Calculated properties

lattice diffusion of Nb in Cu by DFT (r2SCAN) (remark: this method missed its lab check) → energy of substitutional Nb above the most favourable Nb configuration there 0.00 eV, energy of the Nb–vacancy complex on Cu sites above the most stable Nb configuration there 1.08 eV
diffusion of Nb along the Σ11 (113)[1-10] symmetric tilt GB in fcc Rh by DFT-PBEsol (remark: the same calculation in r2SCAN missed its lab check) → energy of substitutional Nb above the most favourable Nb configuration there 0.00 eV, energy of the Nb–vacancy complex on Rh sites above the most stable Nb configuration there 1.51 eV